First-principles data

Cs3Au2Br11 (P21/c)
functional: hybrid DFT (HSE06)
theoretical least direct gap: 2.24 eV
theoretical band gap with spin-orbit coupling: 2.10 eV

SrCu4Al6 (P-6m2)
functional: DFT (r2SCAN)
mean energy of a set of vacancies: 1.11 eV